{"compound": "tetragonal ZrTe", "space_group": "P4/nmm", "system": "ε_biax = +2.4% in the (001) plane, all other strains zero", "method": "optB88-vdW", "elastic strain energy [meV/atom]": 18.56, "half-trace of the in-plane stress tensor (compression negative) [GPa]": 4.468}
{"compound": "chalcopyrite CdSnAs2", "space_group": "I-42d", "system": "uniaxial strain ∥ [110]: +1%", "method": "r²SCAN+D3(BJ)", "elastic strain energy [meV/atom]": 0.575, "longitudinal stress in uniaxial tension (+) or compression (−) [GPa]": 0.668}
{"compound": "wurtzite CdSe", "space_group": "P63mc", "system": "ε_biax = +1% in the (10-10) plane, all other strains zero", "method": "bond-order (force field)", "elastic strain energy [meV/atom]": 2.113, "half-trace of the in-plane stress tensor (compression negative) [GPa]": 1.171}
{"compound": "tetragonal MgCd2S2Se", "space_group": "I-4m2", "system": "+2.4% (001) biaxial strain", "method": "r²SCAN", "elastic strain energy [meV/atom]": 3.800, "half-trace of the in-plane stress tensor (compression negative) [GPa]": 1.006}